Ag2PtO3 [C2/m]; r²SCAN; calculated density: 9.13 g cm⁻³; decomposition energy (negative if stable): 41 meV per atom; cohesion energy: 3.66 eV/atom
TiV5C6 [C2/m, monoclinic]; r²SCAN; calculated density: 5.71 g cm⁻³; decomposition energy (negative if stable): 60 meV per atom; cohesion energy: 6.75 eV/atom; N(EF): 0.51 per eV per atom